1. BiSb3Te6 (C2/m): r2SCAN+rVV10 shear modulus 19 GPa, Young's modulus 47 GPa [expt.: Bi0.5Sb1.5Te3 (alloy, R-3m): shear modulus = 21.1 GPa (initial sample before powdering, 4 mass% excess Te, ultrasonic), Young's modulus = 51 GPa (polycrystal, melt spun, plasma activated sintered, pulse-echo)]
2. Pd12P2H5 (P4mm): r²SCAN shear modulus 46 GPa, Young's modulus 128 GPa
3. VTcSi (P-62m): r²SCAN shear modulus 112 GPa, Young's modulus 289 GPa
4. ε-TiO: r2SCAN+U shear modulus 134 GPa, Young's modulus 326 GPa
5. Ni5SiO8 (C2/m): r2SCAN+U shear modulus 68 GPa, Young's modulus 184 GPa
6. Ca2LuInSe4 (Cmmm): r²SCAN shear modulus 28 GPa, Young's modulus 71 GPa
7. BaGa2O4 (P63): r²SCAN shear modulus 36 GPa, Young's modulus 94 GPa
8. Mg2ZnAs2 (I41/acd): r2SCAN+rVV10 shear modulus 29 GPa, Young's modulus 76 GPa
9. Ti5Ga2C3 (R-3m): r²SCAN shear modulus 129 GPa, Young's modulus 306 GPa
10. Tl2TiTa2WO11 (C2/c): r²SCAN shear modulus 78 GPa, Young's modulus 207 GPa
11. Ba2AuAs (Fm-3m): r2SCAN+rVV10 shear modulus 24 GPa, Young's modulus 61 GPa
12. Li2Cd3GeTe3Se2S (Cm): r2SCAN+rVV10 shear modulus 12 GPa, Young's modulus 31 GPa
13. CoSc3O6 (R-3): r²SCAN shear modulus 87 GPa, Young's modulus 226 GPa
14. CuSi2N3 (Cmc21): r²SCAN shear modulus 103 GPa, Young's modulus 250 GPa
15. RhSiSe (Pbca): r2SCAN+rVV10 shear modulus 84 GPa, Young's modulus 211 GPa
16. LuCuZn2Te4 (R3m): r2SCAN+rVV10 shear modulus 26 GPa, Young's modulus 67 GPa
17. Sc2TlC (P6_3/mmc): r²SCAN shear modulus 55 GPa, Young's modulus 137 GPa
18. MnOsAl4 (P4/mmm): r²SCAN shear modulus 111 GPa, Young's modulus 268 GPa
19. Ba3SnTe (Pnma): r²SCAN shear modulus 8 GPa, Young's modulus 21 GPa
20. Ba3LaZr2Ti2N8 (Cm): r²SCAN shear modulus 44 GPa, Young's modulus 116 GPa
21. Pb2TeI2 (R-3m): r2SCAN+rVV10 shear modulus 10 GPa, Young's modulus 27 GPa
22. ThFeCo3Sn3Sb9 (R3): r2SCAN+rVV10 shear modulus 67 GPa, Young's modulus 164 GPa
23. ordered Na2.5Li0.5AlF6 (R3): r²SCAN shear modulus 28 GPa, Young's modulus 72 GPa
24. Cr3Al2Ge4 (Pmmn): r²SCAN shear modulus 68 GPa, Young's modulus 168 GPa
25. Hf2O3 (P-4m2): r²SCAN shear modulus 135 GPa, Young's modulus 345 GPa
26. La3Mo4O12 (P1): r2SCAN+U shear modulus 66 GPa, Young's modulus 176 GPa
27. LiBaIrF6 (F-43m): r²SCAN shear modulus 24 GPa, Young's modulus 63 GPa
28. Sb8O8BrCl3F4 (P1): r2SCAN+rVV10 shear modulus 11 GPa, Young's modulus 30 GPa
29. AuTaO4 (C2/c): r2SCAN+rVV10 shear modulus 52 GPa, Young's modulus 128 GPa
30. Cs2Cu2W3O12 (P2_12_12_1): r2SCAN+U shear modulus 18 GPa, Young's modulus 46 GPa
31. Li19Cu2Zn3Si8 (P-4): PBEsol shear modulus 42 GPa, Young's modulus 98 GPa
32. Mg4ScO5 (R-3m): r²SCAN shear modulus 128 GPa, Young's modulus 307 GPa